Calculated properties

ZrCuGa (space group F$\bar{4}$3m, cubic), Hf$_{\mathrm{Zr}}$ defect, 1 in 8 | r²SCAN | density of states within about 0.4 eV of the Fermi level 0.199 states/eV per atom
HfZr$_{3}$C$_{2}$N$_{2}$ (space group Pmm2, orthorhombic), Mo$_{\mathrm{Zr}}$ defect (site 3 of 3), 1 in 12 | r²SCAN | density of states within about 0.4 eV of the Fermi level 0.253 states/eV per atom
NbMnPt$_{14}$ (space group P4/mmm, tetragonal) | HSE | density of states within about 0.4 eV of the Fermi level 0.642 states/eV per atom | spin polarisation near the Fermi level -13.03 % | largest spin moment on one atom 4.354 μB
Au$_{7}$AgGa$_{2}$Sb$_{2}$ (space group I4/mmm, tetragonal) | HSE12s | density of states within about 0.4 eV of the Fermi level 0.341 states/eV per atom
A15 Ta$_{3}$Au (space group Pm$\bar{3}$n, cubic), Zn$_{\mathrm{Au}}$ defect, 1 in 8 | r²SCAN+rVV10 | density of states within about 0.4 eV of the Fermi level 0.985 states/eV per atom
modified-fluorite RuO$_{2}$, P$_{\mathrm{Ru}}$ defect, 1 in 8 | GGA-PBEsol | density of states within about 0.4 eV of the Fermi level 0.596 states/eV per atom
Pt$_{6}$ZnSb (space group Fm$\bar{3}$m, cubic), V$_{\mathrm{Zn}}$ (q = 0) defect, 32-atom cell | r²SCAN+rVV10 | density of states within about 0.4 eV of the Fermi level 0.575 states/eV per atom
Co$_{2}$Pd$_{3}$Pt$_{5}$Cu$_{6}$ (space group P1, triclinic) | r²SCAN | density of states within about 0.4 eV of the Fermi level 0.695 states/eV per atom | spin polarisation near the Fermi level -24.29 % | largest spin moment on one atom 2.154 μB
ThFe$_{2}$Si$_{2}$ (space group I4/mmm, tetragonal), Fe$_{\mathrm{i}}$ (q = 0) defect, 25-atom cell | GGA-PBEsol | density of states within about 0.4 eV of the Fermi level 0.716 states/eV per atom
MnV$_{4}$PtC$_{2}$ (space group Immm, orthorhombic) | HSE | density of states within about 0.4 eV of the Fermi level 0.312 states/eV per atom
HfZrWIr (space group F$\bar{4}$3m, cubic) | HSE | density of states within about 0.4 eV of the Fermi level 0.721 states/eV per atom
Ir3Si (space group I4/mcm), Pb substituting for Si, 1 in 8 | HSE | density of states within about 0.4 eV of the Fermi level 0.388 states/eV per atom
Mg2VO4 (space group Fd-3m) | PBEsol+U | density of states within about 0.4 eV of the Fermi level 0.350 states/eV per atom | spin polarisation near the Fermi level 100 % | largest spin moment on one atom 1.117 μB
La$_{2}$PdCu$_{3}$Al$_{4}$ (space group P$\bar{4}$m2, tetragonal), La$_{\mathrm{Cu}}$ (q = 0) defect (4-fold site), 40-atom cell | r²SCAN+SOC | density of states within about 0.4 eV of the Fermi level 0.571 states/eV per atom
Sn$_{3}$Te (space group P4/mmm, tetragonal), Pb$_{\mathrm{Sn}}$ defect (next to 4 Sn and 2 Te), 1 in 24 | AM05 | density of states within about 0.4 eV of the Fermi level 0.457 states/eV per atom
FeIr7 (space group I4/mmm) | r²SCAN | density of states within about 0.4 eV of the Fermi level 0.816 states/eV per atom | largest spin moment on one atom 3.323 μB
Ti5VAu2 (space group P-4m2) | GGA-PBEsol | density of states within about 0.4 eV of the Fermi level 0.961 states/eV per atom
Pt$_{3}$Se$_{4}$ (space group R$\bar{3}$m, rhombohedral) | HSE | density of states within about 0.4 eV of the Fermi level 0.264 states/eV per atom
Fe6Co4PdNi (space group P2/m), neutral Co vacancy (site 2 of 2), 24-atom cell | GGA-PBEsol | density of states within about 0.4 eV of the Fermi level 0.944 states/eV per atom | spin polarisation near the Fermi level -64.68 % | net spin moment of the cell 47.18 μB | largest spin moment on one atom 2.837 μB
MgAg$_{2}$AsS$_{4}$ (space group I$\bar{4}$, tetragonal) | HSE12s | density of states within about 0.4 eV of the Fermi level 0.298 states/eV per atom
CuAl$_{2}$O$_{4}$ spinel | N12 | density of states within about 0.4 eV of the Fermi level 0.489 states/eV per atom | spin polarisation near the Fermi level -66.87 % | largest spin moment on one atom 0.584 μB
Cu$_{2}$C$_{3}$S$_{3}$ (space group P$\bar{1}$, triclinic) | N12 | density of states within about 0.4 eV of the Fermi level 0.251 states/eV per atom
TaSn$_{3}$S$_{8}$ (space group P$\bar{3}$m1, trigonal), As$_{\mathrm{S}}$ defect (site 4 of 4), 1 in 24 | BEEF-vdW | density of states within about 0.4 eV of the Fermi level 0.282 states/eV per atom
Ba$_{5}$NbN$_{4}$F$_{2}$ (space group Amm2, orthorhombic), O$_{\mathrm{N}}$ defect (4-fold site), 1 in 16 | r²SCAN | density of states within about 0.4 eV of the Fermi level 0.206 states/eV per atom
RhPt$_{5}$ (space group P4/mmm, tetragonal) | MS-PBEl | density of states within about 0.4 eV of the Fermi level 1.473 states/eV per atom
Pt$_{2}$Co$_{3}$Ni$_{2}$Al$_{7}$ (space group P2/m, monoclinic) | GGA-PBEsol | density of states within about 0.4 eV of the Fermi level 0.514 states/eV per atom | spin polarisation near the Fermi level -5.91 % | largest spin moment on one atom 0.538 μB | energy of mixing from Pt2Ni5Al7 and Pt2Co5Al7 in the P2/m structure 11.27 meV/atom
Nb$_{2}$MoAlC$_{2}$ (space group P3m1, trigonal), V$_{\mathrm{Al}}$ (q = 0) defect (next to 6 Al and 6 Nb), 48-atom cell | HSE | density of states within about 0.4 eV of the Fermi level 0.333 states/eV per atom
Ta$_{4}$Mo$_{3}$Ir (space group Pmmm, orthorhombic) | r²SCAN+SOC | density of states within about 0.4 eV of the Fermi level 0.509 states/eV per atom
PbO$_{2}$ (space group Pnma, orthorhombic) | WC | density of states within about 0.4 eV of the Fermi level 0.596 states/eV per atom
ZrCu$_{9}$In$_{2}$ (space group R$\bar{3}$m, rhombohedral), V$_{\mathrm{In}}$ (q = 0) defect, 36-atom cell | GGA-PBEsol | density of states within about 0.4 eV of the Fermi level 0.464 states/eV per atom
Mg$_{4}$Bi$_{3}$ (space group I$\bar{4}$3d, cubic) | r²SCAN | density of states within about 0.4 eV of the Fermi level 0.482 states/eV per atom
Si2GeSn (space group Pmm2), neutral Sn-on-Si antisite (site 2 of 4), 32-atom cell | DFT-LDA | density of states within about 0.4 eV of the Fermi level 0.091 states/eV per atom